Simulation summary

We ran DFT (PBEsol) on hexagonal close-packed yttrium and found that its electronic density of states near the Fermi level (within about 0.4 eV) is 1.666 states/eV per atom.

We ran DFT (r2SCAN) on Cd4AsSe2I (Ama2, no. 40) and found that its me* is 0.08 m₀.

We ran HSEsol on Mo6Ta (Fmmm, no. 69) and found that its computed E_gap is 0.00 eV.

We ran DFT (LDA) on Sn2KCsAs2 (P3m1, no. 156) (remark: doubtful: it includes the strain energy of another functional's geometry) and found that its E_form is -0.40 eV atom⁻¹.